Calculated properties

* Li4BaMgSi2 (Pmm2, no. 25), biaxially strained by -3.6% in the (100) plane: PBEsol mean atomic volume 19.3 Å^3/atom